compound & case & theory & d_av(Nb–O_carboxyl) [Å] & average Nb–O(oxo) bond length [Å] & Nb–O(H) bond length (avg.) [Å] & average Nb–OH₂ bond length [Å] & number of solute–outer water hydrogen bonds with the solute as donor & number of H-bonds accepted by the solute from the outer waters \\
\hline
[NbO(C3H2O4)(OH)(H2O)2] in water & octahedral, singlet, ligand bound by 2 carboxyl O; ligand, in any protonation state: malonate & B3LYP-D4/C-PCM with 12 explicit outer waters & 2.081 & 1.751 & 1.888 & 2.200 & 5 & 6 \\
aqueous [NbO(C2O4)(OH)2(H2O)]⁻ & octahedral, singlet, ligand bound by 2 carboxyl O; ligand, in any protonation state: oxalate & B3LYP-D4/C-PCM with 12 explicit outer waters & 2.143 & 1.742 & 1.952 & 2.351 & 4 & 7 \\